Calculated properties

## scheelite-type ZrSiO₄, substitutional La impurity at the Zr site (LaZr), substituted fraction x = 1/4
BLYP results
total spin moment m_s of the cell: 0.999 Bohr magnetons
highest spin moment of any atom: 0.180 Bohr magnetons

## YCoAl₅ (P4/mmm), substitutional Cd impurity at the Al site (CdAl) (12-fold site), substituted fraction x = 1/20
PBEsol+DMFT results
maximum PM-phase persistent d-shell moment: 0.060 Bohr magnetons
largest instantaneous d-shell moment m_inst: 1.328 Bohr magnetons

## Ti₅Co₆Ni (C2/m), neutral Ti-on-Co antisite defect (TiCo) (next to 5 Co, 1 Ni and 7 Ti), 24-atom supercell
PBEsol results
density of states N(E) averaged over approximately E_F ± 0.4 eV: 0.900 states/eV per atom
DOS spin polarization near E_F: 1.94 %
total spin moment m_s of the cell: 1.037 Bohr magnetons
highest spin moment of any atom: 0.358 Bohr magnetons

## SrScIn (P4/nmm)
rMS-RPBEl results
remark: doubtful: it includes the strain energy of another functional's geometry
formation energy from the elements: -0.3 eV/atom

## GaAl₂N₃ (P31m), neutral N vacancy (VN) (next to 4 Al), supercell size: 36 atoms, reference: pure elements
PBEsol results
formation energy E_f: 6.1 eV

## LaPdBi₂ (C2/m), neutral Pd vacancy (VPd), 32-atom supercell
HSE06 results
density of states N(E) averaged over approximately E_F ± 0.4 eV: 0.449 states/eV per atom

## AuSn₅P₄ (I4/mmm), (110)-oriented surface, 11.1 Å slab
HSE06 results
density of states N(E) averaged over approximately E_F ± 0.2 eV: 0.333 states/eV per atom

## Sn6Ge9Si (Cm)
TPSS results
density of states N(E) averaged over approximately E_F ± 0.4 eV: 0.129 states/eV per atom

## Sr₂TiTaO₆ (Fm3̄m), neutral Sr-on-Ti antisite defect (SrTi), 40-atom supercell
PBEsol+DMFT results
maximum PM-phase persistent d-shell moment: 0.202 Bohr magnetons
largest instantaneous d-shell moment m_inst: 1.260 Bohr magnetons

## In4AlP2Sb3 (C2), (100) surface, 4.9 Å film
r²SCAN results
conduction band minimum below the vacuum level: 4.6 eV

## α-Ta₂C (P3̄m1), substitutional Sn impurity at the Ta site (SnTa), substituted fraction x = 1/18
SCAN+rVV10 results
density of states N(E) averaged over approximately E_F ± 0.4 eV: 0.261 states/eV per atom

## Ca2WO5 (C2)
r²SCAN results
remark: doubtful
hole effective mass m_h* harmonically averaged over directions: 2.430 mₑ